First-principles data

At the DFT-HSE06 level, the Nb_Hf–Ca_Hf pair in monoclinic hafnium oxide (space group P2₁/c) (charge 0, spin 1/2, about C1 symmetry, nucleus: Hf with 7 O at 2.04 to 2.25 Å, 3.79 Å from the atom with the most spin) (remark: this charge is never the stable one; the isotropic part lacks core polarization) shows a principal ¹⁷⁷Hf hyperfine value (smallest in size) of -2.91 MHz, a principal ¹⁷⁷Hf hyperfine value (middle in size) of -3.02 MHz and a principal ¹⁷⁷Hf hyperfine value (largest in size) of -3.11 MHz.